Simulation summary

Formula  Symmetry  Method  Volume per atom [Å^3/atom]
NaSrBO3  C2/m  SevenNet-l3i5 (machine-learned potential)  12.7